DFT results

Calculations on Ba4CuZn (P4/mmm) with optPBE-vdW yield an electronic density of states near the Fermi level (within about 0.2 eV) of 1.186 states/eV per atom.
With HSE06 hybrid DFT, we obtain for Cu1 O1 (No. 131) (-1.6% uniaxial deformation along [100]) an electronic density of states near the Fermi level (within about 0.2 eV) of 0.366 states/eV per atom, an average Fermi velocity of 4.069 10⁵ m/s, a strain-induced change in total energy of 1.076 meV atom⁻¹ and a uniaxial normal stress (compression negative) of -1.974 GPa.
With WC, we obtain for Al5 Sr1 (No. 216) (constrained to the SrMg<sub>5</sub> lattice) (remark: doubtful) an electronic density of states near the Fermi level (within about 0.2 eV) of 0.600 states/eV per atom.
With r2SCAN meta-GGA, we obtain for N1 Ni6 Zn2 (No. 123) an electronic density of states near the Fermi level (within about 0.2 eV) of 0.680 states/eV per atom.
With DFT (PBEsol), we obtain for B5 N3 Sb2 (No. 44) an electronic density of states near the Fermi level (within about 0.2 eV) of 0.151 states/eV per atom.
With DFT-LDA, we obtain for Co1 Si2 (No. 140) (under 1.5 GPa) an electronic density of states near the Fermi level (within about 0.2 eV) of 0.339 states/eV per atom.
With mBEEF, we obtain for Si3CSn2 (Imm2) (-1.5% biaxial strain in the (100) plane) an electronic density of states near the Fermi level (within about 0.2 eV) of 0.077 states/eV per atom.
Calculations on Ge1 Nb1 Ni1 (No. 189) with HSE06 hybrid DFT yield an electronic density of states near the Fermi level (within about 0.2 eV) of 0.447 states/eV per atom.
With HSEsol+SOC, we obtain for InCu2SiS4 (I-42m) (on the lattice of AuCu2SiS4) an electronic density of states near the Fermi level (within about 0.2 eV) of 0.217 states/eV per atom.
Calculations on PtCuAl (Ama2) with rev-vdW-DF2 yield an electronic density of states near the Fermi level (within about 0.2 eV) of 0.340 states/eV per atom.
With optB88-vdW, we obtain for Cu3 Zn1 (No. 187) an electronic density of states near the Fermi level (within about 0.2 eV) of 0.297 states/eV per atom and an average Fermi velocity of 10.10 10⁵ m/s.
Calculations on A15 Nb<sub>3</sub>Si (No. 223) (under biaxial strain of +2% in the (001) plane) with DFT (PBEsol) yield an electronic density of states near the Fermi level (within about 0.2 eV) of 1.328 states/eV per atom, a strain-induced change in total energy of 14.22 meV atom⁻¹ and an average in-plane normal stress (+ tensile, − compressive) of 6.829 GPa.
Calculations on Nb3 Ta2 V1 (No. 166) with DFT-LDA yield an electronic density of states near the Fermi level (within about 0.2 eV) of 0.985 states/eV per atom.
With DFT (PBEsol), we obtain for BAl3N2As2 (Cm) an electronic density of states near the Fermi level (within about 0.2 eV) of 0.057 states/eV per atom, a G<sub>Hill</sub> of 63.11 GPa, an aggregate Young's modulus Y (VRH) of 161.6 GPa, a Poisson's ratio (Hill) of 0.280, a longitudinal wave speed c<sub>L</sub> in a polycrystal of 7.166 km s⁻¹ and a speed of sound (shear waves, polycrystal) of 3.960 km s⁻¹.
With optB86b-vdW, we obtain for Al1 Ga2 Ni2 (No. 164) (under biaxial strain of +0.5% in the (0001) plane) an electronic density of states near the Fermi level (within about 0.2 eV) of 0.277 states/eV per atom, a strain-induced change in total energy of 0.532 meV atom⁻¹ and an average in-plane normal stress (+ tensile, − compressive) of 1.460 GPa.
Calculations on C4 Mo2 Ta1 W1 (No. 156) with SOGGA yield an electronic density of states near the Fermi level (within about 0.2 eV) of 0.335 states/eV per atom.